DFT results

CoSi2(111) without adsorbates, its outer trilayer consisting of one Co plane between two Si planes, surface Co atom (bonded to 7 Si, and to Al of the adsorbate; 0.6 Å below the adsorbate-free surface's top heavy atom; one of 3 alike) beside reacted AlMe3 (split into CH3Al (on Co and Si) and 2 × CH3 (on Si)), surface coverage 0.91 nm⁻² | r2SCAN ΔSCF on r2SCAN+rVV10 geometries (remark: its lab check passed, but had no case like this; its calibration, in a metal, may not carry over; other products may be lower) | Co 2p3/2 binding energy (referenced to the Fermi level, calibrated to one measured line) 778.22 eV
bare Co(0001) surface, surface Co atom (bonded to 9 Co, and to S of the adsorbate; 0.1 Å above the adsorbate-free surface's top heavy atom; one of 2 alike) beside intact adsorbed EtSH, surface coverage 1.19 nm⁻² | PBEsol ΔSCF on r2SCAN+rVV10 geometries (remark: its lab check passed, but had no case like this; its calibration, in a metal, may not carry over; at best metastable, as a reacted form is lower; about the mean of a spin-split line) | Co 2p3/2 binding energy (referenced to the Fermi level, calibrated to one measured line) 778.24 eV